Computed values

Within rev-vdW-DF2, the band of the bend of CH bonded to two C and Hf (mixed with the rock of CH3 bonded to N; the 3rd highest in wavenumber of 6 such; 2 modes per cell) at the reacting site after the step O-H* + HfCp(NMe2)3 → O-Hf(C5H5)(NMe2)2* + HNMe2 on (101)-oriented alpha-cristobalite SiO₂ with 4.9 Q3 Si-OH surface sites per nm² (cell area 1.6 nm²) (remark: not checked against measurements; the product may have lower forms) is found to have a per-cell infrared absorption intensity for light polarized normal to the surface of 1.2 km/mol.
The band of the rock of NH2 bonded to two Mo (one mode per cell) at the reacting site after the step NH3 → NH2* + H* (NH3 dissociates at a bond to H) on bare Mo(110) surface (cell area 1.1 nm²) was studied in r²SCAN+rVV10 (remark: not checked against measurements; the product may have lower forms), where its per-cell infrared absorption intensity for light polarized normal to the surface equals 0.1 km/mol.
Within DFT-PBEsol, the band of the bend of OH bonded to two Al (mixed with the bend of OH bonded to two Al and Mo; the 2nd highest in wavenumber of 4 such; 2 modes per cell) at the reacting site after the step O-H* + MoOCl4 → O-MoOCl3* + HCl on hydroxylated α-Al2O3(0001), with 15.3 bridging OH per nm² (1.4 nm² cell) (remark: not checked against measurements; the product may have lower forms; rough, from few k-points) is found to have an IR band intensity per simulation cell (sum over both field directions parallel to the surface) of 260 km/mol.
The band of the bend of SiH bonded to two Si (mixed with the bend of H bonded to two Si; the lower in wavenumber of 2 such; one mode per cell) at the reacting site after the step Cl* + H* → HCl(g) (with both atoms from the first of two neighbouring top atoms that aren't dimerised (SiH-Cl and SiH-H); each site atom also has an outer H) on otherwise H-covered Si(001)-2×1 (2.4 nm² cell) was studied in r²SCAN+rVV10 (remark: not checked against measurements; this method's intensities are noisy on Si and Ge, and weak ones by twofold or more; the product may have lower forms), where its per-cell infrared absorption intensity for light polarized normal to the surface equals 0.0 km/mol.